{"formula": "gallium zinc oxide (amorphous, 1 Ga per 1 Zn)", "case": "Ga atom (with a share of the trapped electrons; neighbours O at 1.81, 1.86 and 1.88 Å; nearest metal Zn at 2.60 Å; 1.24 Å from the defect) at an O vacancy (charge 0; the missing O was bonded to 2 Ga and 1 Zn; nearest metals Ga at 1.2 Å, Ga at 1.6 Å, Zn at 2.1 Å, Zn at 2.8 Å and Ga at 3.2 Å)", "xc": "LAK ΔSCF on r²SCAN geometries", "remark": "not checked against measurements; a learned potential made the glass", "Ga 2p BE shift vs. mean Ga BE of the defect-free film [eV]": -0.37}
{"formula": "gallium zinc oxide (amorphous, 2 Ga per 1 Zn)", "case": "Ga atom (with a share of the trapped electrons; neighbours O at 1.83, 1.86 and 1.91 Å; nearest metal Ga at 2.63 Å; 1.59 Å from the defect) at an O vacancy (charge 0; the missing O was bonded to 3 Ga; nearest metals Ga at 1.4 Å, Ga at 1.6 Å, Ga at 2.0 Å, Zn at 3.4 Å and Ga at 3.5 Å)", "xc": "HSE06 ΔSCF on r²SCAN geometries", "remark": "not checked against measurements; a learned potential made the glass", "Ga 2p BE shift vs. mean Ga BE of the defect-free film [eV]": -0.57}
{"formula": "amorphous In-Ga oxide (In:Ga = 1:5)", "case": "Ga atom (neighbours O at 1.89, 1.94, 1.97 and 2.04 Å; H at 1.58 Å; nearest metal Ga at 2.96 Å; 1.58 Å from the defect) at interstitial H (charge -1; as H on metal; nearest metals Ga at 1.6 Å, Ga at 1.9 Å, Ga at 2.6 Å, Ga at 2.9 Å and Ga at 3.0 Å)", "xc": "r²SCAN ΔSCF", "remark": "not checked against measurements; a learned potential made the glass; usually not the lowest form at this charge; without the cell's charged background, about 0.2 eV higher per unit of positive charge", "Ga 2p BE shift vs. mean Ga BE of the defect-free film [eV]": 0.02}
{"formula": "amorphous Ga₂O₃ (a-Ga₂O₃)", "case": "Ga atom (with a share of the trapped electrons; neighbours O at 1.91, 1.95 and 1.97 Å; nearest metal Ga at 2.50 Å; 1.67 Å from the defect) at an O vacancy holding one H (charge -1; as H on metal; the missing O was bonded to 3 Ga; nearest metals Ga at 1.7 Å, Ga at 1.9 Å, Ga at 2.1 Å, Ga at 3.1 Å and Ga at 3.3 Å)", "xc": "r²SCAN ΔSCF", "remark": "not checked against measurements; a learned potential made the glass; metals trap two of the electrons; includes a lasting rearrangement of the glass; without the cell's charged background, about 0.2 eV higher per unit of positive charge", "Ga 2p BE shift vs. mean Ga BE of the defect-free film [eV]": -0.12}
{"formula": "amorphous InGaZnO₄ generated with a cooling rate of 3 K/ps", "case": "Ga atom (with a share of the trapped electrons; neighbours O at 1.88, 1.89 and 1.92 Å; nearest metal Ga at 2.60 Å; 1.68 Å from the defect) at an O vacancy with one H 3.7 Å away (charge -1; as H on metal; the missing O was bonded to 1 In, 1 Ga and 2 Zn; the metals nearest to the vacant site are Ga at 1.2 Å, Ga at 1.7 Å, Ga at 2.8 Å, Zn at 3.0 Å and In at 3.3 Å)", "xc": "r²SCAN ΔSCF", "remark": "not checked against measurements; a learned potential made the glass; it may ionize in a larger cell; metals trap two of the electrons, and in HSE06 such forms are almost never as stable as charge +1; without the cell's charged background, about 0.2 eV higher per unit of positive charge", "Ga 2p BE shift vs. mean Ga BE of the defect-free film [eV]": -0.95}
{"formula": "indium gallium oxide (amorphous, 2 In per 1 Ga)", "case": "Ga atom (neighbours O at 1.91, 1.92, 1.94 and 2.08 Å; H at 1.65 Å; nearest metal In at 3.15 Å; 1.65 Å from the defect) at an O vacancy holding one H (charge -1; as H on metal; the missing O was bonded to 1 In and 2 Ga; nearest metals Ga at 1.8 Å, Ga at 2.0 Å, In at 2.4 Å, Ga at 2.8 Å and In at 3.1 Å)", "xc": "r²SCAN ΔSCF", "remark": "not checked against measurements; a learned potential made the glass; it may ionize in a larger cell; metals trap two of the electrons, and in HSE06 such forms are almost never as stable as charge +1; without the cell's charged background, about 0.2 eV higher per unit of positive charge", "Ga 2p BE shift vs. mean Ga BE of the defect-free film [eV]": -0.27}
{"formula": "amorphous mixed oxide of indium, gallium and zinc in the atomic proportions 1:4:1", "case": "Ga atom (neighbours O at 1.84, 1.85 and 1.99 Å; H at 1.56 Å; nearest metal Ga at 2.99 Å; 1.56 Å from the defect) at an O vacancy holding two H (charge 0; as two H on metals; the missing O was bonded to 2 Ga and 1 Zn; nearest metals Ga at 1.8 Å, Ga at 2.4 Å, Zn at 2.6 Å, Ga at 3.0 Å and Ga at 3.6 Å)", "xc": "HSE06 ΔSCF on r²SCAN geometries", "remark": "not checked against measurements; a learned potential made the glass; includes a lasting rearrangement of the glass", "Ga 2p BE shift vs. mean Ga BE of the defect-free film [eV]": -0.36}
{"formula": "diamond-cubic germanium", "sg": "Fd3̄m", "case": "antimony–gallium defect pair (Sb_{Ge}–Ga_{Ge}), at the measured lattice, charge 0, atom: Ga with 3 Ge at 2.41 Å and 1 Sb at 2.61 Å, part of the defect", "xc": "r²SCAN ΔSCF", "remark": "such values missed their lab check, which had only other elements; one k-point can split like atoms by about 0.3 eV", "Ga 2p core-level binding energy shift relative to substitutional Ga on the Ge site in charge state -1 [eV]": 0.44, "initial-state contribution to the Ga 2p core-level shift relative to substitutional Ga on the Ge site in charge state -1 [eV]": 0.43, "final-state contribution to the Ga 2p core-level shift relative to Ga on the Ge site in charge state -1 [eV]": 0.01}
{"formula": "indium gallium oxide (amorphous, 1 In per 1 Ga)", "case": "Ga atom (neighbours O at 1.81, 1.87, 1.99 and 2.08 Å; H at 1.59 Å; nearest metal Ga at 3.04 Å; 1.58 Å from the defect) at an O vacancy with one H 3.2 Å away (charge -1; as H on metal; the missing O was bonded to 3 In and 1 Ga; the metals nearest to the vacant site are Ga at 1.7 Å, In at 1.8 Å, In at 2.5 Å, Ga at 3.6 Å and Ga at 3.7 Å)", "xc": "r²SCAN ΔSCF", "remark": "not checked against measurements; a learned potential made the glass; metals trap two of the electrons, and in HSE06 such forms are almost never as stable as charge +1; without the cell's charged background, about 0.2 eV higher per unit of positive charge", "Ga 2p BE shift vs. mean Ga BE of the defect-free film [eV]": -0.16}
{"formula": "indium gallium oxide (amorphous, 1 In per 2 Ga)", "case": "Ga atom (neighbours O at 1.79, 1.85, 1.86 and 1.99 Å; nearest metal Ga at 2.84 Å; 2.8 Å from the defect) at an O vacancy (charge +2; the missing O was bonded to 3 Ga; nearest metals Ga at 1.8 Å, Ga at 2.1 Å, Ga at 2.8 Å, In at 3.1 Å and Ga at 3.5 Å)", "xc": "r²SCAN ΔSCF", "remark": "not checked against measurements; a learned potential made the glass; without the cell's charged background, about 0.2 eV higher per unit of positive charge", "Ga 2p BE shift vs. mean Ga BE of the defect-free film [eV]": 0.01}
{"formula": "amorphous In-Ga-Zn oxide (In:Ga:Zn = 2:3:1)", "case": "Ga atom (neighbours O at 1.86, 1.90, 1.91 and 1.99 Å; H at 1.63 Å; nearest metal Ga at 3.00 Å; 1.63 Å from the defect) at an O vacancy with one H 2.9 Å away (charge -1; as H on metal; the missing O was bonded to 2 In and 2 Ga; the metals nearest to the vacant site are Zn at 0.9 Å, In at 2.2 Å, In at 2.4 Å, Ga at 2.6 Å and Zn at 3.4 Å)", "xc": "r²SCAN ΔSCF", "remark": "not checked against measurements; a learned potential made the glass; metals trap two of the electrons, and in HSE06 such forms are almost never as stable as charge +1; without the cell's charged background, about 0.2 eV higher per unit of positive charge", "Ga 2p BE shift vs. mean Ga BE of the defect-free film [eV]": -0.33}
{"formula": "amorphous In-Ga-Zn oxide (In:Ga:Zn = 1:2:1)", "case": "Ga atom (neighbours O at 1.83, 1.84, 1.85, 1.99 and 2.08 Å; nearest metal Ga at 2.86 Å), defect-free, quenched sample 6", "xc": "HSE06 ΔSCF on r²SCAN geometries", "remark": "not checked against measurements; a learned potential made the glass", "Ga 2p BE shift vs. mean Ga BE of the defect-free film [eV]": -0.34}
{"formula": "amorphous InGaZnO₄ with an amorphous Al₂O₃ overlayer", "case": "Ga atom (bonded to 4 O at 1.80 to 2.01 Å and 1 F at 2.04 Å; bonded to the added F; 5.3 Å into the amorphous InGaZnO4 from the interface) at an O vacancy with added F (charge +1; 6.3 Å into the amorphous InGaZnO4 from the interface) in a stack", "xc": "PBEsol ΔSCF on HSE06 geometries", "remark": "atoms' shifts narrowly missed their lab check; one small model of the interface", "XPS binding-energy shift of Ga 2p from the same atom's defect-free value [eV]": 0.50, "Ga 2p ΔBE, initial-state part (with defect minus without, same atom) [eV]": 0.44, "contribution of final-state screening to the gallium 2p XPS shift compared with the same atom without the defect [eV]": 0.06}
{"formula": "zinc-blende GaAs", "sg": "F-43m", "case": "C on As's site next to interstitial Li, charge 0, atom: Ga with 1 C at 2.10 Å, 3 As at 2.48 to 2.59 Å and 1 Li at 2.62 Å, 2.1 Å from the defect", "xc": "HSE06 ΔSCF on r²SCAN geometries", "remark": "such values missed their lab check, which had only other elements; one k-point can split like atoms by about 0.3 eV", "binding-energy shift of the Ga 2p photoemission peak from its position in the defect-free material [eV]": 0.04}
{"formula": "2H-aluminum nitride", "case": "gallium–beryllium defect pair (Ga_{Al}–Be_{Al}), charge -1, atom: Ga with 4 N at 1.93 to 1.97 Å, part of the defect", "xc": "r²SCAN ΔSCF", "remark": "such values missed their lab check, which had only other elements", "Ga 2p core-level binding energy shift relative to substitutional Ga on the Al site in charge state 0 [eV]": -0.59, "initial-state contribution to the Ga 2p core-level shift relative to substitutional Ga on the Al site in charge state 0 [eV]": -0.58, "final-state contribution to the Ga 2p core-level shift relative to Ga on the Al site in charge state 0 [eV]": -0.01}
{"formula": "gallium zinc oxide (amorphous, 5 Ga per 1 Zn)", "case": "Ga atom (neighbours O at 1.83, 1.86, 1.90 and 1.93 Å; nearest metal Ga at 2.95 Å; 3.47 Å from the defect) at interstitial H (charge +1; as a hydroxyl; nearest metals Ga at 2.4 Å, Ga at 2.5 Å, Ga at 2.9 Å, Ga at 3.1 Å and Zn at 3.3 Å)", "xc": "HSE06 ΔSCF on r²SCAN geometries", "remark": "not checked against measurements; a learned potential made the glass; without the cell's charged background, about 0.2 eV higher per unit of positive charge", "Ga 2p BE shift vs. mean Ga BE of the defect-free film [eV]": 0.74}
{"formula": "Al₂SiO₅/GaN(0001) stack", "case": "Ga atom (bonded to 1 H at 1.78 Å and 4 N at 1.97 to 2.02 Å; bonded to the added H; 4.2 Å into the GaN from the interface at the N face (000-1) of GaN) at interstitial H (charge -1; 4.9 Å into the GaN from the interface at the N face (000-1) of GaN) in a stack", "xc": "PBEsol ΔSCF on HSE06 geometries", "remark": "atoms' shifts narrowly missed their lab check; one small model of the interface", "XPS binding-energy shift of Ga 2p from the same atom's defect-free value [eV]": -0.75, "Ga 2p ΔBE, initial-state part (with defect minus without, same atom) [eV]": -0.71, "contribution of final-state screening to the gallium 2p XPS shift compared with the same atom without the defect [eV]": -0.04}
{"formula": "wurtzite GaN", "sg": "P63mc", "case": "interstitial Rh, charge +3, atom: Ga with 4 N at 1.81 to 2.07 Å and 1 Rh at 2.32 Å, 2.3 Å from the defect", "xc": "HSE06 ΔSCF on r²SCAN geometries", "remark": "such values missed their lab check, which had only other elements", "binding-energy shift of the Ga 2p photoemission peak from its position in the defect-free material [eV]": 2.02}
{"formula": "commensurately strained Al₀.₂₅Ga₀.₇₅N on (0001) GaN", "case": "Ga atom (bonded to 1 H at 1.67 Å and 3 N at 1.92 to 1.93 Å; bonded to the added H; 0.9 Å into the GaN from the interface at the Ga face (0001) of GaN) at an N vacancy with added H (charge 0; 0.9 Å into the GaN from the interface at the Ga face (0001) of GaN) in a stack", "xc": "r²SCAN ΔSCF on HSE06 geometries", "remark": "atoms' shifts narrowly missed their lab check; one small model of the interface; the alloy is an ordered stand-in", "XPS binding-energy shift of Ga 2p from the same atom's defect-free value [eV]": 0.29}
{"formula": "GaN capped with SiO₂ on its polar surfaces", "case": "Ga atom (bonded to 3 N at 1.90 to 1.91 Å and 1 S at 2.25 Å; bonded to the added S; 1.5 Å into the GaN from the interface at the N face (000-1) of GaN) at an N dangling bond (backed by three Ga) with S in place of the N (charge 0; 0.4 Å into the GaN from the interface at the N face (000-1) of GaN) in a stack", "xc": "PBEsol ΔSCF on HSE06 geometries", "remark": "atoms' shifts narrowly missed their lab check; one small model of the interface", "XPS binding-energy shift of Ga 2p from the same atom's defect-free value [eV]": 0.03, "Ga 2p ΔBE, initial-state part (with defect minus without, same atom) [eV]": 0.21, "contribution of final-state screening to the gallium 2p XPS shift compared with the same atom without the defect [eV]": -0.18}
{"formula": "4H-silicon carbide", "case": "carbon–gallium defect pair (Cᵢ–Ga_{Si}), 4H polytype, charge -1, on the Si site with 4 C at 1.88 to 1.89 Å and the C site with 4 Si at 1.88 to 1.90 Å, atom: Ga with 5 C at 1.97 to 2.15 Å, part of the defect", "xc": "HSE06 ΔSCF on r²SCAN geometries", "remark": "such values missed their lab check, which had only other elements", "Ga 2p core-level binding energy shift relative to substitutional Ga on the Si site in charge state -1 [eV]": 0.61}
{"formula": "Al2O3 on GaN(0001)", "case": "Ga atom (bonded to 3 N at 1.99 to 2.05 Å; 1.8 Å from the defect's centre; 0.6 Å into the GaN from the interface at the Ga face (0001) of GaN) at an O vacancy (charge 0; 1.1 Å into the amorphous Al2O3 from the interface at the Ga face (0001) of GaN) in a stack", "xc": "r²SCAN ΔSCF on HSE06 geometries", "remark": "atoms' shifts narrowly missed their lab check; one small model of the interface; the glass has partly ordered", "Ga 2p core-level shift relative to the mean binding energy inside defect-free GaN [eV]": -0.19}
{"formula": "amorphous mixed oxide of indium, gallium and zinc in the atomic proportions 2:1:3", "case": "metal with a share of the trapped electrons at interstitial H (charge -1; with two electrons trapped on metals)", "xc": "HSE06 ΔSCF on r²SCAN geometries", "remark": "not checked against measurements; a learned potential made the glass; without the cell's charged background, about 0.2 eV higher per unit of positive charge; some sites may ionize in a larger cell; most sites include a lasting rearrangement of the glass; most sites are probably less stable than at charge +1", "mean Ga 2p core-level binding-energy shift over 5 Ga sites (relative to the Ga mean in the defect-free film) [eV]": -0.44, "lowest shift in Ga 2p core-electron binding energy (ΔCEBE) among 5 gallium sites, measured from the gallium mean in the defect-free film [eV]": -0.82, "ΔBE(Ga 2p) relative to the Ga mean in the defect-free film (max of 5 Ga sites) [eV]": -0.25}
{"formula": "amorphous In-Ga-Zn oxide (In:Ga:Zn = 1:3:2)", "case": "nearest metal to an H on metal at interstitial H (charge -1)", "xc": "LAK ΔSCF on r²SCAN geometries", "remark": "not checked against measurements; a learned potential made the glass; without the cell's charged background, about 0.2 eV higher per unit of positive charge; some sites include a lasting rearrangement of the glass; most sites probably have a lower form", "mean Ga 2p core-level binding-energy shift over 12 Ga sites (relative to the Ga mean in the defect-free film) [eV]": -0.27, "lowest shift in Ga 2p core-electron binding energy (ΔCEBE) among 12 gallium sites, measured from the gallium mean in the defect-free film [eV]": -0.74, "ΔBE(Ga 2p) relative to the Ga mean in the defect-free film (max of 12 Ga sites) [eV]": 0.08, "relative Ga 2p binding energy (Ga mean in the defect-free film set to zero), mean across the 5 sites with 3 O + 1 H coordination [eV]": -0.28, "relative Ga 2p binding energy (Ga mean in the defect-free film set to zero), mean across the 6 sites with 4 O + 1 H coordination [eV]": -0.27, "mean In 3d core-level binding-energy shift over 5 In sites (relative to the In mean in the defect-free film) [eV]": -0.10}